Calculated properties

With vdW-DF-cx, we obtain for Sb2TeSe2 [R-3m] a magnetization M of 0.0 Bohr magnetons per atom.
Calculations on bismuth phosphate (BiPO4) [Cmcm] with r²SCAN yield a magnetization M of 0.0 Bohr magnetons per atom.